| Crystal | System | Theory | Remark | ε_HOMO of the starting slab relative to the vacuum level [eV] | Vacuum-referenced LUMO level of the slab prior to the reaction [eV] | μz(TS) − μz(initial surface) per cell with z pointing out of the surface [e Å] |
|---|---|---|---|---|---|---|
| a-SiO₂ surface with an areal OH density of 4.1 × 10¹⁴ cm⁻² | reaction O-H* + O-Pd(hfac)* → (O)2Pd* + Hhfac (later ligand exchange; following O-H* + Pd(hfac)2 → O-Pd(hfac)* + Hhfac; the grafted Pd is bonded to one O and one OH of the surface), calculated in a cell of 1.45 square nanometers | r2SCAN+rVV10 | one patch of a glass that a learned potential made | -6.66 | -3.94 | 0.32 |